Calculated properties

DFT (PBEsol) predicts that Ti5Te [C2/m] has a shear modulus of 54 GPa and a Young's modulus of 140 GPa.
DD-r²SCANH with spin-orbit coupling gives Mg6HfO8 [Fm-3m] an excess of the least direct gap over the band gap by DD-r2SCANH of 0.01 eV.